Simulation summary

optB88-vdW gives BaSrLaTaO6 (Cm) (remark: doubtful: the cell and its end members may not have kept one structure) an excess enthalpy over a mechanical mixture of C2/m Ba2LaTaO6 and C2/m Sr2LaTaO6 of 5.768 meV per atom.